DFT results

We ran r²SCAN on trigonal Cs2LiRuH6 (P-3m1) and found that its effective valence band density of states (300 K) is 6.2e+20 per cm³, its energy separation to the next valence band of the same spin is 0.19 eV and its energy spacing ΔE between the α- and β-spin valence-band tops is 0.43 eV.